At the r²SCAN level, Ni-doped Σ13 (510)[001] symmetric tilt grain boundary in bcc Mo (best interstitial site found, one segregated atom per 0.76 nm² of boundary plane) (remark: this method missed its lab check) shows a segregation energy ΔE_seg from a bulk Mo substitutional site (negative if bound) of -1.63 eV.
According to DD-RSH-CAM, interstitial platinum in CuAu-I GaAlAs2 (atomically ordered alloy) has a nearest-neighbour Pt–Ga distance, charge state 0 of 2.39 Å.
At the optB88-vdW on rev-vdW-DF2 geometries level, an ordered monolayer of the amine C4H11N (R-NH2 → RNH2*, R = butyl) on pristine (111) facet of Pd (remark: this kind of calculation missed its lab check; r2SCAN+rVV10's magnetism here may be an artefact) shows an energetically most favorable coverage on a per-molecule basis (out of 3.81, 4.36 and 5.09) of 3.81 molecules/nm².
At the r²SCAN level, Sb in solid solution in CuAl2 (I4/mcm) (rich limits from the elemental reference phases or the onset of spontaneous vacancy formation, neglecting secondary compound phases) (remark: this method missed its lab check; this route is in doubt) shows an equilibrium activation energy Q for diffusion via Al vacancies in the Cu-rich limit, measured from its lowest-energy site of 1.55 eV and a Q (V_Al mechanism, equilibrium, Al-rich, from the most stable site) of 1.79 eV.
According to PBEsol on rescaled r2SCAN geometries, a free-standing 0.21 nm thick (110) film of OsAl (Pm-3m) (1 atomic layer) (remark: the relaxation wasn't fully converged) has a density of states at the Fermi level of 1.47 states/(eV atom).
At the ωB97M-V//ωB97X-D3(BJ) level, the gas-phase dissociative ionization e⁻ + ScEt2(NH2) → ScEt(NH2) + C2H5⁺ + 2 e⁻ (remark: not checked against measurements) shows a thermodynamic threshold (T = 0 K) of 10.88 eV.
At the HSE06 on r2SCAN geometries level, an O atom (bonded to 1 In, 1 Ga and 2 Zn; 2.75 Å from the defect) at an O vacancy holding one H (charge -1; as H on metal; the missing O was bonded to 2 In and 2 Zn; nearest metals Zn at 1.9 Å, In at 2.1 Å, Zn at 2.7 Å, In at 3.0 Å and Ga at 3.2 Å) in amorphous phase of In-Ga-Zn-O with 1:1:2 cation stoichiometry (remark: such values missed their lab check; a learned potential made the glass; metals trap two of the electrons, and in HSE06 such forms are almost never as stable as charge +1) shows a ¹⁷O quadrupolar coupling constant C_Q of -1.28 MHz.
According to r2SCAN+rVV10//rev-vdW-DF2, the decomposition of chemisorbed or physisorbed H2O to surface-bound OH and H on Hf/N-terminated HfN(100) (remark: not checked against measurements) has a ΔrE for separately adsorbed species of -1.65 eV.
According to r2SCAN-D4//ωB97X-D3(BJ), gaseous RhCp(NCMe) (name: (acetonitrile)(cyclopentadienyl)rhodium) has an Eel(S = 1) − Eel(S = 0) of 0.46 eV.
According to HSE, lanthanum substituting for aluminum adjacent to a native oxygen interstitial in alpha-Al2O3 (charge +2, spin 1, about C1 symmetry, nucleus: O with 3 Al at 1.85 to 1.94 Å, 1 O at 2.10 Å and 1 La at 2.25 Å, 2.1 Å from the atom with the most spin) has a ¹⁷O A_iso of -38.4 MHz, a ¹⁷O anisotropic hfi parameter (A∥ − a)/2 of -28.4 MHz, an electric quadrupole interaction constant eQV_zz/h of O-17 of -5.07 MHz, a η of 0.42, an atomic spin population (Voronoi partitioning) of 0.337 electrons and a s contribution to the site's PAW-sphere spin magnetisation of 0.011 electrons.
According to r²SCAN, a free-standing 3.08 nm thick (111) film of Rh (Fm-3m) (14 atomic layers, with 8 O atoms/nm² adsorbed in an ordered layer on the top face) has a relaxed interlayer distance between layers 1 and 2 from the top of 2.252 Å, a relaxed interlayer distance between layers 2 and 3 from the top of 2.184 Å and a relaxed interlayer distance between layers 3 and 4 from the top of 2.200 Å.
At the HSE level, substitutional bismuth adjacent to substitutional carbon in diamond-cubic Ge (ground-state structure at each charge state q) shows a relaxation volume in charge state 0 of -7.5 Å3, a biaxial strain coefficient of the formation energy, (001) plane, tensile strain positive, charge state q = 0 of 44 meV/%, a rate of change of the formation energy with uniaxial-stress tensile strain along [110], q = 0, lowest value over orientations of -14 meV/% and a dE_f/dε for uniaxial stress ∥ [110] (ε > 0 in tension, q = 0, max. over orientations) of 58 meV/%.
According to DD-RSH-CAM, Pb on C's site in Si2CN4 (Aea2) (remark: spin-orbit coupling matters here, and is left out) has a transition level ε(+/0) measured from the VBM of 2.02 eV, a transition level ε(+/0) measured down from the CBM of 5.44 eV, a transition level ε(0/-) measured from the VBM of 3.68 eV, a transition level ε(0/-) measured down from the CBM of 3.78 eV, a transition level ε(-/2-) measured from the VBM of 4.33 eV and a transition level ε(-/2-) measured down from the CBM of 3.13 eV.
According to one-shot HSE06 on r2SCAN+rVV10 orbitals and geometries, a freestanding HfO2 membrane with (001) faces and 6 cation layers, derived from the polar oIII polymorph (Pca2_1) (polar axis c, 1×2 cell, with 2 × (OH⁻ added on the positive face and H⁺ added on the negative face), doped with 2 N for O and 1 O vacancy per 52 Å² cell, dopants in the outermost cation layer at the polarization's positive face) (remark: not checked against measurements; includes a lasting rearrangement of the host; sensitive to the arrangement of H; the k-mesh can miss a band edge) has an IP of the P+ surface of 7.49 eV, an IP on the negative side of the polarization of 6.25 eV, an electron affinity E_vac − EC on the side with positive bound polarization charge of 2.56 eV, an electron affinity (EA) on the face with negative polarisation charge of 1.32 eV and a computed energy band gap (counting any surface states) of 4.93 eV.
According to PW6B95-D3(BJ)//ωB97X-D3(BJ), IrHF5 + H2 → IrH2F4 + HF (gas-phase protonolysis) (remark: the same calculation in ωB97M-V missed its lab check on activation energies; one step's saddle wasn't found in DFT; a far lower saddle may exist; strong spin-orbit coupling is left out) has a H(TS) − H(separated reactants) at 298 K, doublet path, step 1 of 2 of 148.8 kJ/mol.
At the PBEsol on rescaled r2SCAN geometries level, one F atom captured by the Mo monovacancy in Mo2C (Pbcn) (remark: not checked against measurements) shows a log10 of the vacancy concentration per host atom required to trap 50% of the F at 100 °C of -33.4, a log10 of the vacancy concentration per host atom required to trap 50% of the F at 400 °C of -18.5 and a log10 of the vacancy concentration per host atom required to trap 50% of the F at 800 °C of -11.6.
According to HSE06 on r2SCAN geometries, an H atom (neighbours Ga at 1.54 Å (which has 3 O); nearest O at 2.27 and 2.75 Å) at an O vacancy holding one H (charge 0; as H on metal; the missing O was bonded to 2 In and 1 Ga; nearest metals In at 2.0 Å, Ga at 2.2 Å, Ga at 2.9 Å, In at 3.3 Å and In at 3.6 Å) in amorphous In-Ga mixed oxide with a molar In-to-Ga ratio of 3:1 (remark: not checked against measurements; a learned potential made the glass; it may ionize in a larger cell; this form is never the stable one in HSE06) has a one-third of the trace of the ¹H hyperfine tensor of 30.3 MHz, a ¹H hyperfine interaction along the principal axis of weakest coupling of 26.0 MHz, an A_mid(¹H) (hyperfine principal value of intermediate magnitude) of 27.2 MHz and a largest-magnitude eigenvalue of the ¹H hyperfine matrix of 37.6 MHz.
At the RPBE//rev-vdW-DF2 level, COH(ads) → OH(ads) + C(ads) on HfSi(210) with Si termination, indexed with axes b < c < a shows a barrier height from the adsorbed reactant to the transition state of 0.63 eV.
According to rev-vdW-DF2, the conversion of adsorbed CH2C(O)CHC(CH2)O and adsorbed oxygen into adsorbed CH2C(O)CHC(CH)O and adsorbed OH on Ir(100) (remark: this method missed its lab check) has a reaction barrier referenced to the separately adsorbed reactants of 1.12 eV.
According to r2SCAN on HSE06 geometries, a silicon antisite on the hafnium site adjacent to interstitial hydrogen in HfSiO4 (I41/amd) (charge 0, spin 1/2, about C1 symmetry, nucleus: O with 2 Si at 1.66 to 1.70 Å and 1 Hf at 2.35 Å, 1.7 Å from the atom with the most spin) (remark: this charge is never the stable one; in a test radical the isotropic part was over 25% off the all-electron value) has a ¹⁷O A_iso of -66.5 MHz and a ¹⁷O anisotropic hfi parameter (A∥ − a)/2 of -7.71 MHz.
According to GGA-PBEsol, the band of the Si-O stretch of O bonded to Mo and Si (mixed with the Mo-O stretch of O bonded to Mo and Si; one mode per cell) at the reacting site before the step O-H* + O-MoO2Cl* → (O)2MoO2* + HCl (earlier: MoO2Cl2 binds at O-H and loses Cl as HCl) on Si(100)-2×1 saturated with one OH and one H per dimer (OH groups aligned on one side of the row) (supercell cross-section 1.2 nm²) (remark: another conformer than in r2SCAN+rVV10) has a ν̃_harm of 494 cm^-1.
According to rev-vdW-DF2, the band of the bend of OH bonded to Si (the lower in wavenumber of 2 such; one mode per cell) at the reacting site after the step O-H* + HfCl4 → O-HfCl3* + HCl on α-quartz SiO2(10-10) with a vicinal OH density of 7.6 per nm² (supercell cross-section 1.3 nm²) (remark: not checked against measurements; the product may have lower forms) has an IR intensity per cell with the field normal to the surface of 30 km/mol.
At the r2SCAN on HSE06 geometries level, fluorine substituting for carbon adjacent to gallium substituting for silicon in 4H-SiC (4H polytype, charge +1, spin 1/2, on the hexagonal site of Si and the quasi-cubic site of C, about C1 symmetry, nucleus: C with 4 Si at 1.88 to 1.89 Å, 4.59 Å from the atom with the most spin) (remark: this charge is never the stable one; in a test radical the isotropic part was over 25% off the all-electron value) shows a ¹³C Fermi contact term a of 17.1 MHz and a ¹³C anisotropic hyperfine parameter b (A∥ = a + 2b) of 1.35 MHz.
At the r2SCAN on HSE06 geometries level, fluorine substituting for oxygen adjacent to scandium substituting for hafnium in HfZrO4 (Pc) (polar orthorhombic phase, Hf and Zr in alternate (001) planes, charge +1, spin 1/2, on the O site with 2 Hf and 1 Zr at a mean 2.11 Å, about C1 symmetry, nucleus: Sc with 6 O at 2.07 to 2.25 Å and 1 F at 2.15 Å, part of the defect, 2.25 Å from the atom with the most spin) (remark: a lower, rearranged state exists) shows an atomic spin population (Voronoi partitioning) of -0.009 electrons.